DFT results

We ran HSE06 on a regular Si-Si bond with added 2 F near the interface of SiO2 on Si(001) (model 2) (1.9 Å from interface 1 on the Si side) (remark: one site in one model; not checked against measurements) and found that its binding energy (positive if bound) relative to 2 separate atoms of interstitial F 7.2 Å into the Si (Fermi level at the VBM of Si) is 3.22 eV, its binding energy (positive if bound) relative to 2 separate atoms of interstitial F 7.2 Å into the Si (Fermi level at mid-gap of Si) is 4.34 eV and its binding energy (positive if bound) relative to 2 separate atoms of interstitial F 7.2 Å into the Si (Fermi level at the CBM of Si) is 4.04 eV.